Rh_5 cluster on α-cristobalite SiO₂(101) with 4.9 single silanols per nm², best structure from the search, no reaction with the substrate by rev-vdW-DF2 (remark: the same calculation in r2SCAN+rVV10 missed its lab check; may include a change of the surface itself; the intact adatom is only metastable; rests on an intact structure that is metastable against reacting with the surface; a cluster changed between flat and heaped in this method) -> energy released per atom when isolated adatoms aggregate into the cluster (positive if exothermic) 1.93 eV, energy to remove one atom from the cluster as an isolated adatom 2.68 eV
a 4-atom Mg cluster on Pt(111), lowest form found, unreacted with the surface by r2SCAN+rVV10 (remark: this method missed its lab check; the program warned about an electronic state) -> energy released per atom when isolated adatoms aggregate into the cluster (positive if exothermic) -0.24 eV, energy to remove one atom from the cluster as an isolated adatom -0.42 eV, energy per metal atom referenced to the bulk phase of the metal -1.45 eV, energy released per atom on forming the adsorbed cluster from free gas-phase atoms (positive if exothermic) 3.27 eV, energy to split into supported clusters of 2 and 2 atoms -0.40 eV
3-atom Pd cluster on TiN(111) capped by 1 ML O occupying the N sites of the following layer, best structure from the search, no reaction with the substrate by GGA-PBEsol (remark: the same calculation in r2SCAN+rVV10 missed its lab check; an idealized termination) -> energy released per atom when isolated adatoms aggregate into the cluster (positive if exothermic) 0.34 eV, energy to remove one atom from the cluster as an isolated adatom 0.74 eV, energy per metal atom referenced to the bulk phase of the metal 2.33 eV, energy released per atom on forming the adsorbed cluster from free gas-phase atoms (positive if exothermic) 2.11 eV
adsorbed ruthenium cluster of 2 atoms on clean GaN(10-10), best structure from the search, no reaction with the substrate by GGA-PBEsol (remark: the same calculation in r2SCAN+rVV10 missed its lab check; the intact adatom is only metastable) -> energy released per atom when isolated adatoms aggregate into the cluster (positive if exothermic) 1.20 eV, energy to remove one atom from the cluster as an isolated adatom 2.41 eV
indium cluster (n = 3) on a monolayer MoTe₂ support, best structure from the search, no reaction with the substrate by r2SCAN+rVV10 (remark: this method missed its lab check) -> energy released per atom when isolated adatoms aggregate into the cluster (positive if exothermic) 0.25 eV, energy to remove one atom from the cluster as an isolated adatom 0.55 eV, energy released per atom on forming the adsorbed cluster from free gas-phase atoms (positive if exothermic) 1.56 eV
a 3-atom Re cluster on bare Si(100), with buckled dimers (p(2×2)), lowest form found, including any reaction with the surface by GGA-PBEsol (remark: the same calculation in r2SCAN+rVV10 missed its lab check; an atom lies within the surface; the lowest form lies wholly beneath the top layer; it reacts with the surface, and a lower structure may well be missing) -> energy released per atom when isolated adatoms aggregate into the cluster (positive if exothermic) -0.88 eV, energy per metal atom referenced to the bulk phase of the metal 0.70 eV, energy released per atom on forming the adsorbed cluster from free gas-phase atoms (positive if exothermic) 8.08 eV
tungsten cluster (n = 6) on a monolayer WS₂ support, best structure from the search, no reaction with the substrate by r2SCAN+rVV10 (remark: this method missed its lab check; the intact adatom is only metastable) -> energy released per atom when isolated adatoms aggregate into the cluster (positive if exothermic) 3.56 eV
Co6 cluster adsorbed on the clean (-111) surface of monoclinic ZrO₂, best structure from the search, no reaction with the substrate by HSE06+D3(BJ)//r2SCAN+rVV10 (remark: the same calculation in r2SCAN+rVV10 missed its lab check; rests on an intact structure that is metastable against reacting with the surface) -> energy released per atom when isolated adatoms aggregate into the cluster (positive if exothermic) 0.97 eV
Nb_5/Gr, best structure from the search, no reaction with the substrate by GGA-PBEsol (remark: the same calculation in r2SCAN+rVV10 missed its lab check) -> energy released per atom when isolated adatoms aggregate into the cluster (positive if exothermic) 3.05 eV, energy to remove one atom from the cluster as an isolated adatom 4.42 eV, energy per metal atom referenced to the bulk phase of the metal 2.66 eV, energy to split into supported clusters of 3 and 2 atoms 4.84 eV
adsorbed zinc cluster of 4 atoms on clean InP(110), best structure from the search, no reaction with the substrate by HSE06+D3(BJ)//r2SCAN+rVV10 (remark: the same calculation in r2SCAN+rVV10 missed its lab check; the intact adatom is only metastable; the flat form isn't level) -> energy released per atom when isolated adatoms aggregate into the cluster (positive if exothermic) -0.03 eV
platinum cluster (n = 6) on a monolayer MoSe₂ support, best structure from the search, no reaction with the substrate by GGA-PBEsol (remark: the same calculation in r2SCAN+rVV10 missed its lab check; the program warned about an electronic state) -> energy released per atom when isolated adatoms aggregate into the cluster (positive if exothermic) 0.93 eV, energy to remove one atom from the cluster as an isolated adatom 1.52 eV, energy per metal atom referenced to the bulk phase of the metal 2.05 eV, energy released per atom on forming the adsorbed cluster from free gas-phase atoms (positive if exothermic) 4.37 eV, energy to split into supported clusters of 4 and 2 atoms 2.57 eV, energy to split into supported clusters of 3 and 3 atoms 2.67 eV
Mn3 cluster on Ir(111), best structure from the search, no reaction with the substrate by GGA-PBEsol (remark: the same calculation in r2SCAN+rVV10 missed its lab check) -> energy released per atom when isolated adatoms aggregate into the cluster (positive if exothermic) 0.09 eV, energy to remove one atom from the cluster as an isolated adatom 0.26 eV, energy released per atom on forming the adsorbed cluster from free gas-phase atoms (positive if exothermic) 4.29 eV